{"formula": "Ti2BSn", "sg": "P6_3/mmc", "case": "neutral B vacancy (V_B), supercell size: 32 atoms, reference: pure elements", "xc": "PBEsol", "defect formation energy [eV]": 1.99}
{"formula": "tungsten(IV) sulfide (WS2)", "case": "two-dimensional (2D) nanosheet", "xc": "PBEsol", "electron affinity [eV]": 3.80}